Simulation summary

1. B3Al4NAs6 [#8], silicon on the boron site (site 1 of 3), 1 in 9: PBEsol theoretical occupied-unoccupied gap 0.000 eV
2. TlInS2-II, neutral indium antisite on the thallium site, 28-atom cell, from the pure elements: PET-OMAD-S (machine-learned potential) formation energy 0.29 eV
3. InAs, (110) slab, about 13 Å thick, with Sb for the outermost As: HSE06@PBE theoretical energy band gap 0.69 eV
4. LiCdGa2 [#10], neutral gallium antisite on the cadmium site (site 2 of 2), 24-atom cell, from the pure elements: PBE (remark: doubtful: it includes the strain energy of another functional's geometry) formation energy -0.04 eV
5. LaTiGe2 [#63]: SevenNet-l3i5 (machine-learned potential) bulk elastic modulus 81 GPa
6. NiSi2 [Fm-3m], (111) surface, 12.4 Å film: PBE (remark: doubtful: it includes the strain energy of another functional's geometry) E_surf 0.97 J/m^2
7. CaHfO2F2 [#160], (11-20) surface plane, 7.4 Å film: PBEsol ionization potential (IP) 5.57 eV
8. RbSbF6 [#148], (11-20) surface plane, 7.7 Å film: HSEsol EA 3.79 eV
9. LiAsSe2 [Cc], (010) surface, 8.1 Å film: PBEsol EA 4.63 eV
10. rocksalt InN, (0 0 1) surface plane, 7.0 Å film: PBE N(E) within ~0.2 eV of E_F 0.118 states/eV per atom
11. L12 ZnPt3: PET-OMat-S (machine-learned potential) ΔE_f -0.33 eV/atom
12. 2H-Ag, (0001) surface plane, 16.4 Å film: PBE+D3(BJ) (remark: doubtful: it includes the strain energy of another functional's geometry) E_surf 1.38 J/m^2 [experimental value: Ag (Fm-3m): mean surface energy = 1.14 J/m² (crystal-vapour)]